## amorphous Si3N4 bearing 4.3 fluorine atoms and 4.3 NH groups per square nanometer, reaction HfCl4 → HfCl3* + Cl* (opening one of the surface's Si-N bonds), supercell area of 1.16 nm²
rev-vdW-DF2//r²SCAN+rVV10 results
remark: not checked against measurements; its edge-sharing tetrahedra may be unusually reactive; one patch of a glass that a learned potential made; the slab has a lower form
reaction energy (from the separated reactants to the adsorbed products): -0.31 eV

## non-crystalline HfO2 with 6.7 surface OH groups per square nanometer, reaction [C4H9O3P]H* + Hf(NEtMe)4 → [C4H9O3P]Hf(NEtMe)3* + HNEtMe (Hf(NEtMe)4 = tetrakis(ethylmethylamido)hafnium) at a full inhibitor layer of butylphosphonic acid (bound by BuPO3H2 + OH* → PC4H10O3* + H2O; 3.3 per nm²), less one molecule per cell,, supercell area of 1.19 nm²
HSE06-D3(BJ)//r²SCAN+rVV10 results
remark: not checked against measurements; one patch of a glass that a learned potential made; other bonds change too
reaction energy (from the separated reactants to the adsorbed products): -1.14 eV

## the reaction CoH(PF3)2* → CoH(PF3)* + PF3* on Co(0001)
r²SCAN+rVV10//rev-vdW-DF2 results
remark: this method puts whole depositions too far uphill; a ligand is bound by another atom than usual
reaction energy (each species adsorbed separately): -0.54 eV

## α-cristobalite SiO2(101) with single silanols (one OH per surface Si) at 4.9 per nm², reaction O-H* + SiMe3Cl → O-SiMe2Cl* + CH4 (first ligand exchange), surface supercell of 1.63 nm²
rev-vdW-DF2//r²SCAN+rVV10 results
remark: not checked against measurements; other bonds change too
reaction energy (from the separated reactants to the separated products): -1.41 eV
reaction energy (from the separated reactants to the adsorbed products, before desorption): -1.51 eV
desorption energy of the gaseous product: 0.10 eV

## the reaction cyclo[C(CH2CH3)CH2CH2CH2CH2CH2]* → cyclo[C(CH2CH3)CH2CH2CH2CH2CH]* + H* on Ru(10-15)
rev-vdW-DF2 results
remark: not checked against measurements
reaction energy (each species adsorbed separately): -0.71 eV

## reaction Mo(N(CH3)2)4(NH2)* → Mo(HN(CH3)2)(N(CH3)2)3(NH)* on Mo/N-terminated β-Mo2N(001)
optB88-vdW//rev-vdW-DF2 results
remark: this method puts whole depositions too far uphill
reaction energy (each species adsorbed separately): -0.37 eV

## clean (110) surface of molybdenum, reaction Ru(tmm)(CO)3 → Ru(tmm)(CO)3* (between the inhibitors; Ru(tmm)(CO)3 = tricarbonyl(trimethylenemethane)ruthenium) at a full inhibitor layer of bis(dimethylamino)dimethylsilane (bound by SiMe2(NMe2)2 → SiC6H17N2* + ½ H2; 2.0 per nm²), supercell area of 1.54 nm²
rev-vdW-DF2//r²SCAN+rVV10 results
remark: not checked against measurements; the inhibitors move aside, over an unknown barrier
reaction energy (from the separated reactants to the adsorbed products): -3.31 eV

## reaction Co(acac)3* → Co(acac)2* + acac* on Si-terminated CoSi2(111), acac: acetylacetonate
optB88-vdW//rev-vdW-DF2 results
remark: this method puts whole depositions too far uphill
reaction energy (each species adsorbed separately): -1.15 eV

## decomposition of *CCHCHCCHC to *CHCCHCHC and *C on N-modified Rh(111) (N adatom coverage 4.0 nm⁻²), A = 1.01 nm²
r²SCAN+rVV10//rev-vdW-DF2 results
remark: not checked against measurements; the layer rearranges into a higher form than its reference, and a lower one may exist; the slab's lower magnetic state isn't used
reaction energy (each species adsorbed separately): 0.34 eV

## decomposition of adsorbed Si2Cl6 to adsorbed SiCl2SiCl3 and adsorbed Cl on silicon-terminated TiSi(210) (indexed with b < c < a)
r²SCAN+rVV10//rev-vdW-DF2 results
remark: not checked against measurements
reaction energy (each species adsorbed separately): -1.70 eV

## bare Cu(111), reaction [C4H9S]* + TaCl5 → Cl* + [C4H9S]TaCl4 at a full inhibitor layer of butanethiol (bound by BuSH → C4H9S* + ½ H2; 6.1 per nm²), less one molecule per cell,, 1.48 nm² cell
rev-vdW-DF2//r²SCAN+rVV10 results
remark: not checked against measurements
reaction energy (from the separated reactants to the separated products): 0.16 eV

## Ir(CH3)(CO)3(ads) → Ir(CO)3(ads) + CH3(ads) on mixed-terminated (Al/Ir) IrAl(110)
RPBE//rev-vdW-DF2 results
remark: this method puts whole depositions too far uphill
reaction energy (each species adsorbed separately): -0.19 eV

## surface reaction CH2OH_ads → CH2_ads + OH_ads over Ir(211)
r²SCAN+rVV10//rev-vdW-DF2 results
remark: not checked against measurements
reaction energy (each species adsorbed separately): -0.94 eV

## dissociation of adsorbed SiH2F2 into adsorbed SiHF2 and H on W(110)
optB88-vdW//rev-vdW-DF2 results
remark: not checked against measurements
reaction energy (each species adsorbed separately): -0.14 eV

## Ge(111) with one Cl on each top Ge atom, etch step Cl2(g) → Cl (near the surface, with no covalent bond to it) + Cl (on its neighbour Ge), with the surface's Ge-Ge parted (the first reaction of Cl2 near the Ge-Ge back bond of (*Ge)3GeCl), cell area 1.25 nm²
r²SCAN+rVV10 results
remark: not checked against measurements; its electronic state is in doubt
reaction energy (from the separated reactants to the product): 1.22 eV

## reaction Al(dmap)Cl2* → Al(dmap)Cl* + Cl* on Al-terminated θ-CuAl2(001), dmap: 1-dimethylamino-2-propoxide
r²SCAN+rVV10//rev-vdW-DF2 results
remark: this method puts whole depositions too far uphill
reaction energy (each species adsorbed separately): 0.15 eV

## reaction Ti(HI)N* → TiN* + HI* on N/Ti-terminated TiN(100)
rev-vdW-DF2 results
remark: this method puts whole depositions too far uphill
reaction energy (each species adsorbed separately): 0.41 eV

## SiH3F* → SiH2F* + H* on the Si-terminated (10-11) surface of hexagonal MoSi2
r²SCAN+rVV10//rev-vdW-DF2 results
remark: not checked against measurements; the surface itself rearranges; a pose with a barely broken bond is lower
reaction energy (each species adsorbed separately): -1.14 eV

## reaction Ti(N(CH3)2)2(CH3)Cl* + H* → Ti(N(CH3)2)2Cl* + CH4* on Al-terminated Al3Ti(110)
r²SCAN+rVV10//rev-vdW-DF2 results
remark: this method puts whole depositions too far uphill
reaction energy (each species adsorbed separately): -0.54 eV

## elementary step CHCHCHCCH* → CHCHCH* + CHC* on Si-terminated IrSi(011) (b < a < c setting)
optB88-vdW//rev-vdW-DF2 results
remark: not checked against measurements
reaction energy (each species adsorbed separately): 0.49 eV

## dissociation of adsorbed CHCO into adsorbed CHC and O on Pt(111)
RPBE//rev-vdW-DF2 results
remark: not checked against measurements
reaction energy (each species adsorbed separately): 2.02 eV

## reaction Pt(CH3)2(Cp)* → Pt(CH3)(Cp)* + CH3* on Si-terminated PtSi(011) (axes b < a < c)
r²SCAN+rVV10//rev-vdW-DF2 results
remark: this method puts whole depositions too far uphill; the surface itself rearranges
reaction energy (each species adsorbed separately): -1.32 eV

## B/P co-doped amorphous silica (3 B and 2 P per 14 Si, Si28B6P4O75 supercell), reaction P-O + HF → P-F + H-O of one molecule with one P-O bond, at one 1.57 Å bond picked for a low transition state and for a low product, with the attacked P bonded to 4 O, and the leaving O to 1 P and 1 Si at an angle of 151° to the bond
r²SCAN on r²SCAN+rVV10 geometries results
remark: the same calculation in r2SCAN+rVV10 missed its lab check on reaction energies; the glass is a bond-switching model
reaction energy (from the free gas and the empty glass, negative if favourable): -0.61 eV

## H-terminated Si(110) (one H per surface Si atom), etch step (*Si)(*SiH)SiH2 + H(g) → (*SiH)SiH3 + *Si• (H• breaking the Si-Si back bond; once the site has reacted with 1 H2), in-plane cell area of 1.25 nm²
HSE06-D3(BJ)//r²SCAN+rVV10 results
remark: not checked against measurements
reaction energy (from the separated reactants to the product): -1.37 eV

## hydroxylated monoclinic ZrO2 (-111) surface with a bridging OH density of 4.5 nm⁻², reaction [C4H9S]* + HfCl4 → Cl* + [C4H9S]HfCl3 at a full inhibitor layer of butanethiol (bound by BuSH + OH* → C4H9S* + H2O; 3.0 per nm²), supercell area of 1.33 nm²
ωB97M-V//r²SCAN+rVV10 results
remark: not checked against measurements
reaction energy (from the separated reactants to the separated products): 0.87 eV

## the reaction CH3CH(CH3)NCHCNCH(CH3)CH3* → CH3CH(CH3)NCCHNC(CH3)CH3* + H* on Co/Si-terminated CoSi(100)
r²SCAN+rVV10//rev-vdW-DF2 results
remark: not checked against measurements; the slab's lower magnetic state isn't used
reaction energy (each species adsorbed separately): 0.51 eV